We ran r2SCAN+rVV10 with HSE06 band edges on a Te antisite on the Bi site in BiTeI [P2_1/m] and found that its transition level above valence band (-1/-3) is 1.53 eV and its transition level below conduction band (-1/-3) is 0.20 eV.